Calculated properties

r2SCAN+rVV10 with HSE06 band edges run on Zr3Sn2Se8 (#12), vacant selenium site, site 4i at 0.38 0 0.56, in the growth that favours it most (remark: further charges may be stable) finished: defect formation energy with EF halfway between the VBM and CBM = 1.16 eV
r2SCAN with HSE06 band edges run on Sr7GeN6 (#60), native germanium interstitial finished: number of unpaired electrons (q = +4) = 0.00, number of unpaired electrons (q = +2) = 0.00, number of unpaired electrons (q = +1) = 1, number of unpaired electrons (q = 0) = 0.00, number of unpaired electrons (q = -1) = 1, number of unpaired electrons (q = -2) = 0.00
r2SCAN run on Ga2Ge2O7 (P21/c), (001) surface, ending in half a plane of O over O finished: filled surface-state level above Ev = 0.98 eV, directionally averaged tensile surface stress = 1.3 N/m
r2SCAN run on Ba4YPt3O12 (C2/m), (100) surface, ending in BaO over 2 O finished: work function φ = 4.43 eV
r2SCAN run on bixbyite In2O3 (Ia-3), Al on In's site next to C on O's site finished: E_bind (Al_In^× + C_O^•• -> (Al_In-C_O)^••, positive means attraction) = 0.80 eV
HSE06 run on B1 PbSe, vacant selenium site (remark: further charges may be stable) finished: (+2/+1) charge transition level above the VBM = 0.72 eV, (+2/+1) charge transition level below the CBM = 0.00 eV, (+1/0) charge transition level above the VBM = 0.72 eV, donor ionization energy (+1/0) = 0.00 eV
r2SCAN run on alpha-quartz SiO2 (P3221), Hf on Si's site next to interstitial Li finished: metastable (+1/0) charge transition level above the VBM = 5.55 eV
r2SCAN with HSE06 band edges run on BaCa2Si3O9 (P-1), O vacancy, site 2i at 0.23 0.6 0.88 (remark: further charges may be stable) finished: number of unpaired electrons (q = +2) = 0.00, number of unpaired electrons (q = 0) = 0.00, number of unpaired electrons (q = -1) = 1
HSE06 run on (110) half-Heusler ScRhTe surface, outermost layer ScRhTe, subsurface ScRhTe, from the bulk band edges finished: valence band maximum below the vacuum level = 3.63 eV
HSE06 run on tetragonal perovskite TiSnO3 (P4mm), (100) surface, ending in half a plane of SnO over TiO2, from the bulk band edges finished: valence band maximum below the vacuum level = 4.95 eV
HSE06 run on (010) CdZn4Se4S surface (#44), outermost layer Se, subsurface Zn and Zn, from the bulk band edges finished: electron affinity = 4.10 eV
r2SCAN with HSE06 band edges run on O3-NaRhO2 (#166), vacant rhodium site (remark: further charges may be stable) finished: number of unpaired electrons (q = 0) = 3, number of unpaired electrons (q = -1) = 2, number of unpaired electrons (q = -2) = 1, number of unpaired electrons (q = -3) = 0.00
HSE06 run on θ-Al2O3, hafnium dopant on an aluminum site neighboring an interstitial hydrogen atom finished: E_bind (Hf_Al^• + H_i^• -> (Hf_Al-H_i)^••, positive means attraction) = -0.55 eV, E_bind (Hf_Al^• + H_i′ -> (Hf_Al-H_i)^×, positive means attraction) = 1.28 eV, E_bind (Hf_Al^× + H_i′ -> (Hf_Al-H_i)′, positive means attraction) = 0.79 eV, E_bind (Hf_Al′ + H_i′ -> (Hf_Al-H_i)′′, positive means attraction) = 0.10 eV
r2SCAN+rVV10 run on C16H12N2O8 (#2) finished: atomic volume = 9.4 Å^3/atom
r2SCAN run on (021) thortveitite-type Zn2V2O7 surface, outermost layer O, subsurface O finished: filled surface-state level above Ev = 0.11 eV, directionally averaged tensile surface stress = 0.8 N/m
HSE06 run on (1-10) Na2ZrGe2O7 surface (#2), outermost layer O, subsurface O, from the bulk band edges finished: valence band maximum below the vacuum level = 7.24 eV